Computed values

DFT-HSE06 predicts that the Vac_S^{×} defect (site 1 of 3) in NbW3S6Se2 in P-6m2, no. 187 (vs. pure elements, 36 atoms/cell) (remark: doubtful: it includes the strain energy of another functional's geometry) has a formation energy of 3.55 eV. DFT-PBEsol predicts that the Vac_Sn^{×} defect in intermetallic Rh5Sn in Cmmm, no. 65 (in the rhodium-rich limit, using a cell of 36 atoms) has a formation energy of 2.61 eV.